{"formula": "Hf0.5Zr0.5O2:(Y,V) in the polar Pca2₁ phase, on 9.38% and 9.38% of cation sites respectively", "case": "stress-free, one quasi-random Hf13Zr13Y3V3O64 cell, single domain, axis 1 the long one and 3 along the polarization as counted from fluorite", "xc": "DFT (PBEsol)", "remark": "not checked against measurements; the polar phase is strongly distorted; uncertain, as one strain is very soft", "piezoelectric charge constant d31 [pm/V]": -41.7, "piezoelectric charge constant d32 [pm/V]": -16.7, "piezoelectric charge constant d15 [pm/V]": -165.1, "piezoelectric charge constant d24 [pm/V]": 1.5}